DFT-PBEsol gives ZrWN2 (P3m1) (remark: doubtful: it includes the strain energy of another functional's geometry) a formation energy per atom of -1.16 eV/atom.
DFT-PBE gives La3InSi (Pm-3m) a formation energy per atom of -0.26 eV/atom.
AM05 predicts that trigonal Au3CdSn (No. 156) (remark: doubtful: it includes the strain energy of another functional's geometry) has a formation energy per atom of -0.13 eV/atom.
DFT-PBEsol predicts that rhombohedral In3Ga4P7 (No. 160) has a formation energy per atom of -0.28 eV/atom.
DFT-PBE gives orthorhombic TiMoAl2 (No. 47) a formation energy per atom of -0.30 eV/atom.
rev-vdW-DF2 predicts that In3GaSe2S2 (P3m1) has a formation energy per atom of -0.55 eV/atom.
PBE+U predicts that tetragonal Gd2Ru5In9 (No. 139) has a formation energy per atom of -0.10 eV/atom.
MACE-MPA-0 (machine-learned potential) predicts that monoclinic YInGa2Al2P6 (No. 8) has a formation energy per atom of -0.50 eV/atom.
DFT-PBE predicts that hexagonal WO3 (No. 191) has a formation energy per atom of -2.12 eV/atom. In experiments on WO3 (P21/c), the formation enthalpy is -201.45 kcal/mol (298 K, yellow form).
RPBE gives Ta2SiGe3 (Amm2) a formation energy per atom of -0.15 eV/atom.
DFT (LDA) predicts that MoNb5N6 (P-6m2) (remark: doubtful: it includes the strain energy of another functional's geometry) has a formation energy per atom of -1.37 eV/atom.
PET-OMAD-S (machine-learned potential) gives cubic Zr2CN (No. 227) a formation energy per atom of -1.52 eV/atom.
DFT-PBE gives OsSnSe (Pmn21) a formation energy per atom of -0.06 eV/atom.
MACE-MPA-0+D3(BJ) (machine-learned potential) predicts that ZnSnPBi (I212121) (remark: doubtful: it relaxed to a cell whose proportions differ from the given one's by over 8%) has a formation energy per atom of 0.03 eV/atom.
LAK predicts that orthorhombic NbWO4 (No. 65) (remark: doubtful: it includes the strain energy of another functional's geometry) has a formation energy per atom of -2.40 eV/atom.
PET-OMat-S (machine-learned potential) gives orthorhombic MnFeCo2Ni4 (No. 25) a formation energy per atom of -0.05 eV/atom.
SevenNet-l3i5 (machine-learned potential) predicts that tetragonal Mn3Co3GaSn (No. 99) has a formation energy per atom of -0.01 eV/atom.
DFT-r2SCAN predicts that tetragonal Pb3ZrHf2O9 (No. 123) (remark: doubtful: it includes the strain energy of another functional's geometry) has a formation energy per atom of -2.70 eV/atom.
DFT-PBEsol gives orthorhombic Ag3Bi (No. 25) a formation energy per atom of 0.10 eV/atom.
DFT-PBEsol gives rhombohedral In2PSb (No. 160) (remark: doubtful: it includes the strain energy of another functional's geometry) a formation energy per atom of -0.09 eV/atom.
rev-vdW-DF2 gives tetragonal CsScCl4 (No. 137) (remark: doubtful: it includes the strain energy of another functional's geometry) a formation energy per atom of -2.27 eV/atom.
PET-OMAD-S (machine-learned potential) predicts that trigonal AlTa (No. 156) has a formation energy per atom of -0.03 eV/atom. As measured, AlTa (phase not stated) has a formation enthalpy of -19.2 kcal/mol (298 K).
DFT-r2SCAN predicts that tetragonal W3MoO12 (No. 123) (remark: doubtful: it includes the strain energy of another functional's geometry) has a formation energy per atom of -2.21 eV/atom.
DFT-r2SCAN gives Mo3Ru3P2 (Pm) (remark: doubtful: it includes the strain energy of another functional's geometry) a formation energy per atom of -0.12 eV/atom.